Within r2SCAN+rVV10//rev-vdW-DF2, Al(CH3)3 adsorbed on Al-terminated RuAl(100) precovered with 1.9 dmbd per nm² (1.61 nm² cell, dmbd: 2,3-dimethylbutadiene) (remark: the same calculation in rev-vdW-DF2 missed its lab check on clean surfaces) is found to have an adsorption energy E_ads (negative = bound) of -1.30 eV.

The etch step (*Ge)(*GeH)2GeH + I(g) → (*Ge)(*GeH)2Ge• + HI(g) (I• taking H) on Ge(110) surface with each topmost Ge atom bonded to one H atom (1.36 nm² surface cell) was studied in r2SCAN+rVV10 (remark: this method missed its lab check on barriers; a barrierless path may exist; a lower path may exist; no saddle was found; semilocal DFT tends to lower or remove radicals' barriers), where its reaction barrier measured from the adsorbed initial state equals 0.43 eV.

Within r2SCAN-D4//rev-vdW-DF2, solid C2F6Te2 (SMILES FC(F)(F)[Te][Te]C(F)(F)F) (4 formula units per primitive cell of the P21/c molecular crystal) (remark: the same calculation in rev-vdW-DF2 missed its lab check on differences between like compounds) is found to have an energy of sublimation in the static-lattice approximation of 65.0 kJ/mol, a molar sublimation enthalpy Δ_subH_m(298 K) of 60.5 kJ/mol and a static sublimation energy (D4 dispersion term only) of 35.8 kJ/mol.

Within rev-vdW-DF2, the reaction Ta(CH3)3Cl2* + H* → Ta(CH3)2Cl2* + CH4* on Si-terminated TaSi2(10-12) precovered with 13.8 H per nm² (1.53 nm² cell) (remark: this method missed its lab check on clean surfaces' barriers; the surface itself rearranges; the layer rearranges into a higher form than its reference, and a lower one may exist; it binds differently on the clean surface) is found to have an ETS(covered) − ETS(clean), both relative to the gas phase of 1.40 eV.

rock salt Zn0.67Mg0.33O with Zr on 4.17% of the cation sites and compensating vacancies on 4.17% of the cation sites (stress-free, one quasi-random Zn28Mg16Zr2O48 cell) was studied in r2SCAN+rVV10 (remark: this method missed its lab check), where its energy above the wurtzite phase equals -35.2 meV per formula unit.

interstitial hydrogen near the interfaces of a ZrO2/SiO2 bilayer dielectric on Si(001) (1.3 Å into the amorphous SiO2 from interface 1, the upper (001) face of Si against SiO2, bonded to 1 O at charge +1, bonded to 1 Si at charge -1) was studied in HSE (remark: one site in one model; its rebonding leaves an atom further out short of a bond; not converged with the cell's size; its depth differs with its charge; this method missed its lab check; includes rebonding), where its E − Ev of Si for the vertical 0 → -1 transition equals 1.33 eV, its E_relax after vertical transition (0 → -1) equals 0.70 eV and its mass-weighted displacement ΔQ between charge states 0 and -1 equals 12.7 amu^½ Å.

the aqueous cleavage of the Ge-O bond of Ge(OH)3-OGe(OH)3 (a cluster model of GeO2) by OH⁻ (1 further explicit water, etchant at 1 mol/L, associative path) was studied in PBE0-D3(BJ)/SMD//B3LYP-D4 (remark: this method missed its lab check; with so few waters the separated reactants lie too high, so the etchant seems too reactive), where its ΔG(separated reactants → reactant complex) at 25 °C equals -53.5 kJ/mol, its ΔG at 25 °C from the separated reactants to the first transition state (Ge–O bond formation with hydrogen transfer) equals -29.0 kJ/mol, its relative Gibbs energy of the intermediate adduct (25 °C, separated reactants taken as zero) equals -54.7 kJ/mol, its ΔG(isolated reactants → transition state 2) for cleavage of the Ge–O bond at 25 °C equals -21.7 kJ/mol and its ΔG(separated reactants → product complex) at 25 °C equals -48.7 kJ/mol.

the reaction Ru(cyclo[C(CHCH3)CHCHCHCH])(dmpd)* → Ru(dmpd)* + cyclo[C(CHCH3)CHCHCHCH]* on Ru(0001) (dmpd: 2,4-dimethylpentadienyl) was studied in r2SCAN+rVV10//rev-vdW-DF2 (remark: the same calculation in rev-vdW-DF2 missed its lab check; an adsorbate's ring lies on the surface, and has nearly left its metal), where its activation energy (Ea) relative to the adsorbed reactant state equals 0.69 eV.

Within HSE, Nb on Ga's site in wurtzite GaN [P63mc] (charge +1, spin 1/2, about C1 symmetry, nucleus: N with 3 Ga at 1.97 to 1.98 Å and 1 Nb at 2.05 Å, 2.05 Å from the atom with the most spin) is found to have a net p-electron spin within the atom's projector augmented-wave sphere of 0.005 electrons.

An ordered monolayer of the thiol C18H38S (R-SH → RS* + ½ H2, R = octadecyl) on uncoated ZrN(100) substrate was studied in r2SCAN+rVV10 on rev-vdW-DF2 geometries (remark: not checked against measurements; a small difference, which magnifies errors), where its ΔE_rxn per additional molecule for a coverage change from 3.18 to 3.82 nm⁻² (exothermic if negative) equals -4.1 eV and its ΔE_rxn per additional molecule for a coverage change from 3.82 to 4.77 nm⁻² (exothermic if negative) equals -2.6 eV.

Within r2SCAN on HSE06 geometries, Al on Si's site next to Mg on Si's site in 4H-SiC [P63mc] (4H polytype, charge 0, spin 3/2, on the hexagonal site of Si and the quasi-cubic site of Si, about Cs symmetry, nucleus: C with 3 Si at 1.85 Å and 1 Al at 1.99 Å, 3.03 Å from the atom with the most spin) (remark: in a test radical the isotropic part was over 25% off the all-electron value) is found to have an isotropic ¹³C hyperfine coupling constant of 6.92 MHz and a ¹³C anisotropic hyperfine parameter b (A∥ = a + 2b) of 2.67 MHz.

Within r2SCAN+rVV10, initially bare monoclinic WO3(001), after adsorbing 0.9 HBr per nm² (1.08 nm² cell) is found to have a HOMO level of the slab's upper half relative to vacuum of -7.58 eV and a LUMO level of the upper half of the slab relative to vacuum of -6.78 eV.

Within r²SCAN, a Zn atom (bonded to 4 O; 3.93 Å from the defect) at interstitial H (charge +1; as a hydroxyl; nearest metals Ga at 2.4 Å, Zn at 2.4 Å, Ga at 2.6 Å, Ga at 3.1 Å and Ga at 3.3 Å) in gallium zinc oxide (amorphous, 2 Ga per 1 Zn) (remark: such values missed their lab check; a learned potential made the glass) is found to have an electric quadrupole interaction constant C_Q(⁶⁷Zn) of -25.3 MHz and an EFG asymmetry parameter η of 0.27.

An ordered monolayer of the carboxylic acid C7H5F9O2 (R-COOH → RCOO* + ½ H2, R = 1H,1H,2H,2H-perfluorohexyl) on uncoated TiN(100) substrate (coverage 3.2 molecules nm⁻², 2 per surface cell) was studied in BEEF-vdW on rev-vdW-DF2 geometries (remark: not checked against measurements), where its reaction energy per molecule relative to the uncoated surface and gas-phase molecules (negative = favorable) equals -2.44 eV and its work function of the bare surface equals 3.15 eV.

gaseous MoCp(OMe) (name: (cyclopentadienyl)(methoxo)molybdenum) was studied in binary-encounter-Bethe (BEB) theory on G0W0 levels//ωB97X-D3(BJ) (remark: not checked against measurements), where its 8 eV total electron ionisation (EI) cross-section equals 0.808 Å², its 10 eV total electron ionisation (EI) cross-section equals 2.08 Å², its 12 eV total electron ionisation (EI) cross-section equals 3.74 Å², its 15 eV total electron ionisation (EI) cross-section equals 6.55 Å², its 20 eV total electron ionisation (EI) cross-section equals 11.6 Å² and its 30 eV total electron ionisation (EI) cross-section equals 18.4 Å².

the gas-phase reaction BMe2(CF3) → BMe2 + CF3 was studied in a collision-limit estimate on PBE0-D3(BJ) (remark: not checked against measurements), where its log10 of an upper bound on the high-pressure rate constant in s⁻¹ at 200 °C equals -26.8, its log10 of an upper bound on the high-pressure rate constant in s⁻¹ at 300 °C equals -18.7 and its log10 of an upper bound on the high-pressure rate constant in s⁻¹ at 400 °C equals -13.0.

Within LAK on r2SCAN geometries, a Ga atom (bonded to 4 O; 3.00 Å from the defect) at an O vacancy holding two H (charge 0; as two H on metals; the missing O was bonded to 2 Ga and 1 Zn; nearest metals Ga at 1.8 Å, Ga at 2.1 Å, Zn at 2.1 Å, Ga at 3.5 Å and Zn at 3.7 Å) in gallium zinc oxide (amorphous, 1 Ga per 1 Zn) (remark: such values missed their lab check; a learned potential made the glass) is found to have a C_Q(⁷¹Ga) of 8.7 MHz.

A C atom (bonded to 2 H and 2 C) of intact adsorbed EtCOOH on fluorinated monoclinic HfO2(-111), with 18.3 F per nm² (coverage 0.76 per nm²) was studied in PBEsol ΔSCF on r2SCAN+rVV10 geometries (remark: not checked against measurements; the surface is metastable, as it has a lower form; a bond of the surface opens), where its core-level C 1s binding-energy shift (relative to C bonded to 2 H and 2 C in gaseous EtCOOH) equals 0.19 eV.

the reaction CHC(C)NCCHN* → CHC(C)N* + CCHN* on Co/Si-terminated CoSi2(110) was studied in r2SCAN+rVV10//rev-vdW-DF2 (remark: not checked against measurements), where its ΔE of reaction with adsorbates at infinite separation equals -1.14 eV.

A Zn atom (bonded to 4 O; 3.09 Å from the defect) at an O vacancy (charge 0; the missing O was bonded to 3 In; nearest metals In at 1.9 Å, In at 2.0 Å, In at 2.5 Å, Zn at 3.0 Å and Zn at 3.1 Å) in indium zinc oxide (amorphous, 2 In per 1 Zn) was studied in HSE06 on r2SCAN geometries (remark: such values missed their lab check; a learned potential made the glass), where its electric quadrupole interaction constant C_Q(⁶⁷Zn) equals 26.6 MHz.

Within r2SCAN+rVV10 on rescaled rev-vdW-DF2 geometries, F diffusion into the Si/Ti-terminated Ti5Si3(0001) surface (weakest-bound of 5 F adatoms per supercell (10.4 atoms/nm²), from its preferred subsurface site in the top 2.15 Å to its preferred site 2.15 to 4.3 Å below the surface, others still adsorbed) (remark: not checked against measurements; the slab may have a lower magnetic state) is found to have a ZPE-uncorrected overall barrier of 1.46 eV.

Within HSE06 on r2SCAN geometries, a Ga atom (bonded to 5 O; 3.46 Å from the defect) at interstitial H (charge +1; as a hydroxyl; nearest metals In at 2.6 Å, In at 2.7 Å, In at 2.7 Å, Ga at 2.8 Å and In at 3.0 Å) in a-In–Ga–Zn–O with cation ratio In:Ga:Zn = 3:2:1 (remark: such values missed their lab check; a learned potential made the glass) is found to have a C_Q(⁷¹Ga) of 19.8 MHz.

Within r2SCAN molecular dynamics, the recoil ejection of ZnCl from the surface of a-InGaZnO4, initially bare, after adding HCl at 7.7 nm⁻² (Zn at z_top − 0.91 Å (z_top = highest atom), ZnCl kicked as one unit along the outward normal with its shared ligands, bonded to the surface via 1 Zn-O, 2 Zn-Cl and 1 Cl-Zn, A = 1.16 nm², T = 0 K, 5.208 eV recoil, single trajectory, fragment = kicked atoms + ligands that went with them − any that came off) (remark: may be off, as the trajectory didn't conserve energy well; a learned potential made the glass) is found to have a restoring force acting on the outgoing fragment, t = 227.8 fs of -0.45 eV/Å and a restoring force acting on the outgoing fragment, t = 284.8 fs of 1.82 eV/Å.

Within PBEsol ΔSCF on r2SCAN+rVV10 geometries, a Zn atom (bonded to 2 O of the surface) of the adsorbed product of the step O-ZnCl* + H → O-Zn* + HCl (earlier: ZnCl2 binds at O-H and loses Cl as HCl) on (101) face of alpha-cristobalite SiO2 carrying 4.9 hydroxyls per square nanometre as single silanols (surface coverage 0.61 nm⁻²) (remark: its lab check passed, but had no case like this; its calibration, in a metal, may not carry over; the product may have lower forms; about the mean of a spin-split line) is found to have a Zn 2p3/2 BE (vs. E_vac of the adsorbate-free surface, one-point calibration to experiment) of 1028.43 eV.